DFT results

With BEEF-vdW, we obtain for monoclinic Ti2WAl2 [C2/m] a calculated energy gap of 0.00 eV.

With DFT-LDA, we obtain for trigonal ordered Rb0.5Na0.5AgTe [P-3m1] a calculated energy gap of 0.30 eV.

Calculations on rhombohedral AuSbO2 [R-3m] (biaxial ε∥ = -3%, (0001) plane) with MS1 (remark: doubtful: the gap is so narrow that the bands may be crossed or inverted) yield a calculated energy gap of 0.07 eV.

With HSE12, we obtain for monoclinic Fr3CuAg2Bi2 [C2/m] (C2/m chemical order, 33% hetero-pairs) a calculated energy gap of 1.63 eV.

With HSE, we obtain for In4GeSb2Te [I-42m] a calculated energy gap of 0.30 eV.

With GGA-PBEsol, we obtain for Ga3Al2P4Sb [Imm2] (+4.5% biaxial strain in the (001) plane) a calculated energy gap of 0.54 eV.

Calculations on infinite-layer SrNiO2 with HSE (remark: doubtful) yield a calculated energy gap of 1.62 eV.

With HSE12, we obtain for hexagonal AlB2 [P6/mmm] a calculated energy gap of 0.00 eV.

Calculations on tetragonal MnFe5Ga4 [P4/mmm] (+3.38% shear deformation between [100] and [001]) with OFR2 yield a calculated energy gap of 0.00 eV.

Calculations on rhombohedral ZnSc2O [R-3m] (in the unit cell of MgSc2O) with r2SCAN+rVV10 yield a calculated energy gap of 0.00 eV.

With r²SCAN, we obtain for rhombohedral Pb3MgSe4 [R-3m] a calculated energy gap of 0.62 eV.

With HSE, we obtain for cubic CrAu3 [Pm-3m] (magnetic ordering: 120° spiral) a calculated energy gap of 0.00 eV.

With r2SCAN+SOC, we obtain for orthorhombic Hf3InC [Cmcm] a calculated energy gap of 0.00 eV.

With HSE06+D3(BJ), we obtain for trigonal NbV2Se4Te2 [P3m1] a calculated energy gap of 0.00 eV.

Calculations on Ag2SiS3 [P21/c] (+1% biaxial strain in the (001) plane) with HSE yield a calculated energy gap of 2.55 eV.

In experiments on unstrained WO3 (P21/c), the band gap is 2.8 eV (approximate). With DD-RSH-CAM+SOC, we obtain for monoclinic WO3 [P2_1/c] (biaxial ε∥ = +0.5%, (010) plane) a calculated energy gap of 3.31 eV.